DFT-r2SCAN predicts that lithium tantalate [R3c, no. 161] (LiNbO3-type structure, in uniaxial strain normal to (0001), lateral lattice held) (remark: not checked against measurements; in r2SCAN an instability sets in before the peak) has a σ<sub>ideal</sub> (uniaxial strain, first true-stress peak) of 30.9 GPa, an engineering strain at the peak of the tensile stress–strain curve of 18 % and an ideal strength divided by the uniaxial-strain modulus of 0.106.

HSE06 on r2SCAN geometries predicts that silicon carbide [P6<sub>3</sub>mc, no. 186] (4H polytype, in uniaxial strain normal to (0001), lateral lattice held) (remark: not checked against measurements) has an estimated ideal uniaxial strength with fixed lateral dimensions (stress at the r2SCAN peak strain) of 50.7 GPa.